RPBE on r2SCAN+rVV10 geometries run on single Pd atom on suspended single-layer 1T-HfS2 with one V_S in the top face (remark: the same calculation in r2SCAN+rVV10 missed its lab check) finished: E_ads at the most favorable site, referenced to the isolated atom, positive for binding = 3.90 eV, ETS − E_free atom for penetration through the sheet = -1.22 eV, ΔE_min (ref. adatom on pristine sheet) = -1.39 eV, energy of the penetration transition state referenced to the adatom on the pristine sheet = 1.28 eV